DFT results

Calculations on the initial uptake of tetrakis(dimethylamido)hafnium with no inhibitor on bare W(110) versus amorphous Si3N4 with 4.3 F and 4.3 NH per nm² (precursor at 10 Pa) with transition-state theory on r²SCAN+rVV10 (no better than guessing on published processes) (remark: this method missed its lab check on sticking probabilities; first steps on ideal surfaces, not a film's selectivity; one patch of a glass that a learned potential made; the slab has a lower form; this approach missed its lab check on selectivity; uptake on W(110) may be too high) yield a log10 of the uptake rate on W(110) over that on fluorinated Si3N4 (150 °C) of 0.7, a log10 of the uptake rate on W(110) over that on fluorinated Si3N4 (250 °C) of 2.4 and a log10 of the uptake rate on W(110) over that on fluorinated Si3N4 (350 °C) of 3.6.